Simulation summary

| formula | symmetry | functional | remark | formation enthalpy [eV atom⁻¹] | measured |
|---|---|---|---|---|---|
| KLiMnCl6 | #149 | r2SCAN+rVV10 | doubtful: it includes the strain energy of another functional's geometry | -1.66 | - |
| marcasite-type nickel diselenide | - | GGA-PBEsol | - | -0.30 | NiSe2 (Pa-3): formation enthalpy = -26 kcal/mol (298 K) |